Calculated properties

ZnCoIrY2 [Imm2, No. 44]
functional: PBEsol
cell volume per atom: 19 Å³/atom

HgAg2SeI2 [Cmc21, No. 36]
functional: r²SCAN
cell volume per atom: 33 Å³/atom

La3Y2Au3 [Immm]
functional: PET-OMAD-S (machine-learned potential)
cell volume per atom: 27 Å³/atom

Li3Al2GaO6 [Cm]
functional: MACE-MPA-0 (machine-learned potential)
cell volume per atom: 11 Å³/atom